Crystal  System  Theory  Remark  Result
H/4H-SiC(0001) (one H on every first-layer Si)  reaction Si-H* + Hf(NMe2)4 → Si-NMe2* + HfH(NMe2)3 (Hf(NMe2)4 = tetrakis(dimethylamido)hafnium), 0.98 nm² supercell  rev-vdW-DF2//r2SCAN+rVV10  not checked against measurements; on the hexagonally stacked one of this polytype's two terraces  ΔE, separated reactants → separated products 0.83 eV
MoNF* → MoF* + N* on the Mo/N-terminated β-Mo₂N(001) surface  -  RPBE//rev-vdW-DF2  this method puts whole depositions too far uphill  surface reaction energy ΔE, each adsorbate in its own cell 0.33 eV
Cp-to-CHCHCHCHCH conversion on Mo(110) (both species adsorbed)  -  optB88-vdW//rev-vdW-DF2  not checked against measurements  surface reaction energy ΔE, each adsorbate in its own cell -0.52 eV
the reaction MoO2* → MoO* + O* on Si-terminated tetragonal MoSi2(112) precovered with 12.1 O per nm²  1.24 nm² cell  optB88-vdW//rev-vdW-DF2  this method puts whole depositions too far uphill; the surface itself rearranges; the layer rearranges into a higher form than its reference, and a lower one may exist; an adsorbed atom has sunk below the surface; the layer has a lower arrangement that the search missed; may include a further rebuilding of the surface; the products may have a lower form, or attract  surface reaction energy ΔE, each adsorbate in its own cell 0.45 eV
clean cobalt (0001) surface  reaction [C2H3O2]* + Ru(tmm)(CO)3 → [C2H3O2]Ru(tmm)(CO)2* + CO (Ru(tmm)(CO)3 = tricarbonyl(trimethylenemethane)ruthenium) at a full inhibitor layer of acetic acid (bound by AcOH → C2H3O2* + ½ H2; 6.8 per nm²), 1.47 nm² supercell  r2SCAN+rVV10  not checked against measurements; the separated products may be too high  ΔE, separated reactants → separated products 1.15 eV
loss of one F atom from adsorbed AlCl₂F to the surface, forming AlCl₂* and F*, on Al-terminated Al₃Ti(110)  -  rev-vdW-DF2  this method puts whole depositions too far uphill  surface reaction energy ΔE, each adsorbate in its own cell 0.44 eV
the reaction CHCHCHC* + O* → CCHCHC* + OH* on Ir(111)  -  r2SCAN+rVV10//rev-vdW-DF2  not checked against measurements  surface reaction energy ΔE, each adsorbate in its own cell -0.06 eV
the reaction Ni(tmeda)* → Ni* + tmeda* on Si-terminated NiSi2(111)  tmeda: tetramethylethylenediamine  optB88-vdW//rev-vdW-DF2  this method puts whole depositions too far uphill  surface reaction energy ΔE, each adsorbate in its own cell 0.11 eV
breakup of surface-bound C₂H₅ into surface-bound CH₃CH and H fragments on (021)-oriented, Si-terminated C49 TiSi₂ (crystal axes chosen so that a < c < b)  -  RPBE//rev-vdW-DF2  not checked against measurements  surface reaction energy ΔE, each adsorbate in its own cell 0.57 eV
the reaction SiI2CH3* → CH3* + SiI2* on Si-terminated TiSi(210) (axes b < c < a)  -  r2SCAN+rVV10//rev-vdW-DF2  not checked against measurements; a bond is so stretched that an adsorbate may be little more than its pieces  surface reaction energy ΔE, each adsorbate in its own cell 0.62 eV
amorphous Si₃N₄ with surface densities of 4.3 NH₂ and 4.3 NH per nm²  reaction N-H* + MoO2Cl2 → N-MoO2Cl* + HCl at a full inhibitor layer of CF3C2H4SH (bound by CF3C2H4SH + NH2* → C3H4SF3* + NH3; 3.4 per nm²), less one molecule per cell,, 1.16 nm² supercell  r2SCAN+rVV10  not checked against measurements; its edge-sharing tetrahedra may be unusually reactive; one patch of a glass that a learned potential made; the reference layer relaxed to a lower form; the slab has a lower form  reaction energy from the separated reactants to the adsorbed products 0.00 eV; ΔE, separated reactants → separated products 0.49 eV
otherwise H-covered Si(001)-2×1  reaction I* + H* → HI(g) (recombinative desorption) at facing atoms of two dimer rows (Si-I and Ge-H), 2.36 nm² cell  r2SCAN+rVV10  not checked against measurements; a state with two lone dangling bonds may have a lower, spin-polarized form  energy change of reaction, final state = separated products 3.02 eV
bare Cu(111)  reaction Ru(dmbd)(CO)3 → Ru(dmbd)(CO)2* + CO* (Ru(dmbd)(CO)3 = tricarbonyl(2,3-dimethylbutadiene)ruthenium) at a full inhibitor layer of 3-hexyne (bound by hexyne → C6H9* + ½ H2; 2.7 per nm²), less one molecule per cell,, 1.48 nm² cell  rev-vdW-DF2//r2SCAN+rVV10  not checked against measurements; the inhibitors move aside, over an unknown barrier  reaction energy from the separated reactants to the adsorbed products -0.22 eV
bare Ru(0001)  reaction Ru(tmm)(CO)3 → C7H5O3Ru* + H* (by C-H scission; Ru(tmm)(CO)3 = tricarbonyl(trimethylenemethane)ruthenium) at a full inhibitor layer of trimethoxy(propyl)silane (bound by Si(nPr)(OMe)3 → SiC6H15O3* + ½ H2; 1.9 per nm²), 1.57 nm² cell  optB88-vdW//r2SCAN+rVV10  not checked against measurements; the inhibitors move aside, over an unknown barrier  reaction energy from the separated reactants to the adsorbed products -0.25 eV
CNC(CH₃)(O)NC* dissociation to CNC(CH₃)NC* + O* at the (111) surface of rhodium  -  optB88-vdW//rev-vdW-DF2  not checked against measurements  surface reaction energy ΔE, each adsorbate in its own cell -1.39 eV
the reaction CH2CHC* → CHCHC* + H* on Al-terminated γ-TiAl(110)  -  optB88-vdW//rev-vdW-DF2  not checked against measurements  surface reaction energy ΔE, each adsorbate in its own cell -0.36 eV